RuPtNi2Ge4 (Pm), +1.5% biaxial strain in the (010) plane / DFT-LDA / atomic volume: 14 Å^3/atom